First-principles data

Within Stillinger-Weber (force field), monoclinic Cd3Hg2Se2Te3 (Cm, No. 8) is found to have a Hill shear modulus of 19.81 GPa, a Young's modulus E in the Hill approximation of 51.99 GPa, a Poisson's ratio (Voigt–Reuss–Hill average) of 0.312, an isotropic aggregate VP of 3.275 km s⁻¹, a vt (polycrystal) of 1.712 km s⁻¹ and a Debye temperature from elastic wave velocities of 180.7 K. monoclinic Co2Pt2Ni5 (C2/m, No. 12) was studied in PET-OMat-S (machine-learned potential), where its Hill shear modulus equals 90.40 GPa, its Young's modulus E in the Hill approximation equals 233.3 GPa, its Poisson's ratio (Voigt–Reuss–Hill average) equals 0.290, its isotropic aggregate VP equals 4.979 km s⁻¹, its vt (polycrystal) equals 2.706 km s⁻¹ and its Debye temperature from elastic wave velocities equals 392.8 K.